DFT results

[HSE06@PBE] ordered W0.5Mo0.5O3 in Pmn21, ultrathin sheet, 1-layer (remark: doubtful): VBM depth below vacuum = 9.93 eV
[r2SCAN+D3(BJ)] GaInPAs in P3m1, (11-20) surface plane, 6.2 Å thick film: VBM depth below vacuum = 5.63 eV
[r2SCAN+D3(BJ)-ATM] barium zinc fluoride in Cmc21, (010) surface plane, 7.3 Å thick film: VBM depth below vacuum = 7.63 eV
[revPBE] In6TeS2Se3, ultrathin sheet (remark: doubtful): VBM depth below vacuum = 5.89 eV
[HSE06] rock-salt CaSe in Fm-3m, (110) surface, 4.2 Å film: VBM depth below vacuum = 5.52 eV
[LDA] BiSbTe3 in P2/m, ultrathin sheet, 2-layer-thick film: VBM depth below vacuum = 4.87 eV
[HSE06@PBE] ordered ZnS0.75Se0.25 in P3m1, (11-20) surface plane, 7.6 Å thick film: VBM depth below vacuum = 6.76 eV
[r2SCAN] low quartz (silica), (0001) surface plane, 5.5 Å thick film: VBM depth below vacuum = 8.59 eV; vs expt.: SiO2 (amorphous): ionisation energy 9.4 eV